Simulation summary

1. Al2B4N5P [R3], 2D form, 1 layer: HSE12s (remark: doubtful) ionization potential 6.2 eV
2. CsRbPtC2 [P3m1], (11-20)-oriented surface, 8.2 Å film: HSE12 ionization potential 2.8 eV